compound; symmetry; system; theory; remark; result
IrZr2; I4/mcm; r2SCAN structure; HSE06 + Boltzmann transport with a constant mean free path; "the same calculation in r2SCAN missed its lab check; the lattice has imaginary phonons at 295 K in one or more functionals; the mean Hall coefficient's sign depends on the scattering that is assumed"; "ordinary Hall coefficient for B ∥ a and ωcτ ≪ 1 at 295 K (RH < 0 for electrons) 0.401 ×10⁻¹⁰ m³/C; low-field ordinary Hall coefficient RH at 295 K for B ∥ c -2.15 ×10⁻¹⁰ m³/C; ordinary Hall coefficient R0 in the weak-field limit at 295 K, averaged over directions (negative for electron-like carriers) -0.448 ×10⁻¹⁰ m³/C"
CaTl3; Pm-3m; r2SCAN structure; PBEsol + Boltzmann transport with a constant mean free path; the same calculation in r2SCAN missed its lab check; 295 K ordinary Hall coeff. (low field, − for electrons, + for holes) -1.06 ×10⁻¹⁰ m³/C
B1 scandium arsenide; -; -; RPBE + Boltzmann transport with electron-phonon scattering; the same calculation in r2SCAN missed its lab check on Hall coefficients for a constant mean free path; "295 K ordinary Hall coeff. (low field, − for electrons, + for holes) 1.62 ×10⁻¹⁰ m³/C; lattice-scattering-limited Hall mobility at 295 K 8.7 cm²/Vs"
Zr3In; Pm-3m; -; r2SCAN + Boltzmann transport with electron-phonon scattering; this method missed its lab check on Hall coefficients for a constant mean free path; "295 K ordinary Hall coeff. (low field, − for electrons, + for holes) 2.67 ×10⁻¹⁰ m³/C; lattice-scattering-limited Hall mobility at 295 K 7.9 cm²/Vs"